When Cs5NbS4F2 (Amm2) is calculated with r²SCAN+rVV10, the number of electrons in occupied 5p states per Cs atom is 6.0, the VBM-referenced center of mass of the occupied Cs 5p partial DOS is -7.38 eV, the number of electrons in occupied 4d states per Nb atom is 3.8, the VBM-referenced center of mass of the occupied Nb 4d partial DOS is -2.01 eV, the number of electrons in occupied 3p states per S atom is 4.9 and the VBM-referenced center of mass of the occupied S 3p partial DOS is -1.08 eV.
We ran r²SCAN+rVV10 on C6H2Cl3I (P21/c) and found that its number of electrons in occupied 2p states per C atom is 2.9, its number of electrons in occupied 1s states per H atom is 0.7, its VBM-referenced center of mass of the occupied H 1s partial DOS is -6.08 eV, its number of electrons in occupied 5p states per I atom is 4.9, its VBM-referenced center of mass of the occupied I 5p partial DOS is -1.60 eV and its number of electrons in occupied 3p states per Cl atom is 5.1.
We ran r²SCAN on orthorhombic Y4PtS2 (Cmcm) and found that its number of electrons in occupied 4d states per Y atom is 2.1, its Y 4d-band center vs. EF (occupied states) is -2.61 eV, its number of electrons in occupied 5d states per Pt atom is 8.9, its Pt 5d-band center vs. EF (occupied states) is -3.37 eV, its number of electrons in occupied 3p states per S atom is 4.6 and its S 3p-band center vs. EF (occupied states) is -5.15 eV.
We ran r²SCAN on rhombohedral ZnInPS (R3m) and found that its number of electrons in occupied 3d states per Zn atom is 10, its VBM-referenced center of mass of the occupied Zn 3d partial DOS is -6.86 eV, its number of electrons in occupied 5s states per In atom is 1.0, its VBM-referenced center of mass of the occupied In 5s partial DOS is -6.31 eV, its number of electrons in occupied 5p states per In atom is 1.7 and its number of electrons in occupied 3p states per P atom is 4.1.
We ran r²SCAN on orthorhombic Mg5Pd6In (Immm) and found that its number of electrons in occupied 4d states per Pd atom is 9.6, its Pd 4d-band center vs. EF (occupied states) is -3.22 eV, its number of electrons in occupied 5s states per In atom is 1.2, its In 5s-band center vs. EF (occupied states) is -6.41 eV, its number of electrons in occupied 5p states per In atom is 2.7 and its In 5p-band center vs. EF (occupied states) is -3.25 eV.
We ran r²SCAN on Cs3Rb2ReO6 (C2/m) and found that its number of electrons in occupied 2p states per O atom is 5.1 and its VBM-referenced center of mass of the occupied O 2p partial DOS is -1.59 eV.
When LaY2RhAl3Si2 (Amm2) is calculated with r²SCAN, the number of electrons in occupied 5d states per La atom is 2.4, the La 5d-band center vs. EF (occupied states) is -2.63 eV, the number of electrons in occupied 4f states per La atom is 0.2, the La 4f-band center vs. EF (occupied states) is -2.00 eV, the number of electrons in occupied 4d states per Y atom is 2.1 and the Y 4d-band center vs. EF (occupied states) is -2.59 eV.
We ran r²SCAN on monoclinic Ba3Mg7Au4 (C2/m) and found that its number of electrons in occupied 5p states per Ba atom is 6.0, its Ba 5p-band center vs. EF (occupied states) is -13.92 eV, its number of electrons in occupied 5d states per Au atom is 9.8 and its Au 5d-band center vs. EF (occupied states) is -4.85 eV.
When monoclinic CsRbSn2Cl6 (C2/c) is calculated with r²SCAN+rVV10, the number of electrons in occupied 5p states per Cs atom is 6.0, the VBM-referenced center of mass of the occupied Cs 5p partial DOS is -7.20 eV, the number of electrons in occupied 4p states per Rb atom is 6.0, the VBM-referenced center of mass of the occupied Rb 4p partial DOS is -9.75 eV, the number of electrons in occupied 5s states per Sn atom is 1.8 and the VBM-referenced center of mass of the occupied Sn 5s partial DOS is -4.61 eV.
When RbClO2 (Cmcm) is calculated with r²SCAN, the number of electrons in occupied 4p states per Rb atom is 6.0, the VBM-referenced center of mass of the occupied Rb 4p partial DOS is -10.37 eV, the number of electrons in occupied 3p states per Cl atom is 3.5, the VBM-referenced center of mass of the occupied Cl 3p partial DOS is -6.16 eV, the number of electrons in occupied 2p states per O atom is 4.7 and the VBM-referenced center of mass of the occupied O 2p partial DOS is -3.79 eV.
When Tl2Ge2Se5 (C2/c) is calculated with r²SCAN+rVV10, the number of electrons in occupied 6s states per Tl atom is 1.9, the VBM-referenced center of mass of the occupied Tl 6s partial DOS is -4.15 eV, the number of electrons in occupied 6p states per Tl atom is 1.0, the number of electrons in occupied 4s states per Ge atom is 1.3, the VBM-referenced center of mass of the occupied Ge 4s partial DOS is -9.66 eV and the number of electrons in occupied 4p states per Ge atom is 2.3.
When rhombohedral La4Ir2Br (R-3m) is calculated with r²SCAN+rVV10, the number of electrons in occupied 5d states per La atom is 2.0, the La 5d-band center vs. EF (occupied states) is -2.43 eV, the number of electrons in occupied 4f states per La atom is 0.2, the La 4f-band center vs. EF (occupied states) is -2.59 eV, the number of electrons in occupied 5d states per Ir atom is 8.0 and the Ir 5d-band center vs. EF (occupied states) is -2.95 eV.
We ran r²SCAN+rVV10 on monoclinic KOsONCl5 (P2_1/m) and found that its number of electrons in occupied 2p states per N atom is 2.6, its VBM-referenced center of mass of the occupied N 2p partial DOS is -7.64 eV, its number of electrons in occupied 3p states per Cl atom is 5.4 and its VBM-referenced center of mass of the occupied Cl 3p partial DOS is -1.92 eV.
When SrLa2Fe2O7 (I4/mmm) is calculated with r²SCAN+U, the number of electrons in occupied 5d states per La atom is 1.2, the VBM-referenced center of mass of the occupied La 5d partial DOS is -2.73 eV, the number of electrons in occupied 4f states per La atom is 0.2, the VBM-referenced center of mass of the occupied La 4f partial DOS is -1.94 eV, the number of electrons in occupied 3d states per Fe atom is 5.7 and the VBM-referenced center of mass of the occupied Fe 3d partial DOS is -5.40 eV.
We ran r²SCAN on monoclinic La2RhIr (P2_1/m) and found that its number of electrons in occupied 5d states per Ir atom is 8.1 and its Ir 5d-band center vs. EF (occupied states) is -2.15 eV.
We ran r²SCAN+U on VSb4O12 (P1) and found that its number of electrons in occupied 2p states per O atom is 5.0 and its VBM-referenced center of mass of the occupied O 2p partial DOS is -3.04 eV.
When L10 VIr (P4/mmm) is calculated with r²SCAN, the number of electrons in occupied 3d states per V atom is 3.8, the V 3d-band center vs. EF (occupied states) is -2.22 eV, the number of electrons in occupied 5d states per Ir atom is 7.9 and the Ir 5d-band center vs. EF (occupied states) is -3.56 eV.
We ran r²SCAN on tetragonal Sc2ZrRh5Si2 (P4/mbm) and found that its number of electrons in occupied 3d states per Sc atom is 1.7, its Sc 3d-band center vs. EF (occupied states) is -2.60 eV, its number of electrons in occupied 4d states per Zr atom is 2.9, its Zr 4d-band center vs. EF (occupied states) is -2.85 eV, its number of electrons in occupied 4d states per Rh atom is 8.4 and its Rh 4d-band center vs. EF (occupied states) is -3.20 eV.
We ran r²SCAN on orthorhombic CeEuAl2O6 (Imm2) and found that its number of electrons in occupied 4f states per Eu atom is 6.4, its Eu 4f-band center vs. EF (occupied states) is -0.87 eV, its number of electrons in occupied 3p states per Al atom is 0.6, its Al 3p-band center vs. EF (occupied states) is -5.77 eV, its number of electrons in occupied 2p states per O atom is 5.0 and its O 2p-band center vs. EF (occupied states) is -4.07 eV.
When monoclinic La4SiSe2S (P2/m) is calculated with r²SCAN+rVV10, the number of electrons in occupied 5d states per La atom is 2.0, the number of electrons in occupied 4f states per La atom is 0.2, the La 4f-band center vs. EF (occupied states) is -2.21 eV, the number of electrons in occupied 3p states per Si atom is 3.0, the Si 3p-band center vs. EF (occupied states) is -1.47 eV and the number of electrons in occupied 4p states per Se atom is 4.5.
When monoclinic K3Dy2TmO6 (C2/m) is calculated with r²SCAN, the number of electrons in occupied 2p states per O atom is 5.0 and the VBM-referenced center of mass of the occupied O 2p partial DOS is -1.10 eV.
When monoclinic C3H4FeO5 (Pc) is calculated with r²SCAN+U+rVV10, the number of electrons in occupied 2p states per O atom is 4.6 and the VBM-referenced center of mass of the occupied O 2p partial DOS is -5.09 eV.
When Rb2PbSb2 (C2/m) is calculated with r²SCAN+rVV10, the number of electrons in occupied 5s states per Sb atom is 1.7, the VBM-referenced center of mass of the occupied Sb 5s partial DOS is -8.81 eV, the number of electrons in occupied 5p states per Sb atom is 3.8 and the VBM-referenced center of mass of the occupied Sb 5p partial DOS is -2.02 eV.
When monoclinic Ca2OClF (C2/m) is calculated with r²SCAN, the number of electrons in occupied 2p states per O atom is 5.4, the VBM-referenced center of mass of the occupied O 2p partial DOS is -0.39 eV, the number of electrons in occupied 3p states per Cl atom is 5.8, the VBM-referenced center of mass of the occupied Cl 3p partial DOS is -2.61 eV, the number of electrons in occupied 2p states per F atom is 5.8 and the VBM-referenced center of mass of the occupied F 2p partial DOS is -4.07 eV.